DFT results

With r2SCAN+rVV10, we obtain for the reaction Ru(EtCp)2 → C14H17Ru* + H* (by C-H scission, on the surface's metal atoms; Ru(EtCp)2 = bis(ethylcyclopentadienyl)ruthenium) at a full inhibitor layer of acetylacetone (enol) (bound by Hacac → C5H7O2* + ½ H2; 3.4 per nm²), less one molecule per cell, on bare TiN(100) (1.78 nm² cell) (remark: its electronic state is in doubt) a reacting C-H distance at the transition state of 2.20 Å, a reacting H-Ti distance at the transition state of 1.80 Å and a reacting C-Ti distance at the transition state of 3.81 Å.

Calculations on V-substituted orthorhombic Pca2_1 ZrO2 (V on 12.5% of cation sites) compensated by vacancies on 3.12% of cation sites (stress-free, one quasi-random Zr27V4O64 cell, uniform polarization reversal with the polar and spacer layers swapping roles) with GGA-PBEsol (remark: the same calculation in r2SCAN+rVV10 missed its lab check; real films switch at far lower fields) yield an intrinsic coercive field from the path's steepest slope (forward) of 10.0 MV/cm and an intrinsic coercive field from the path's steepest slope (backward) of 7.9 MV/cm.